- NaCd12In (Ima2, No. 46): DFT-r2SCAN average volume per atom 23.8 Å^3/atom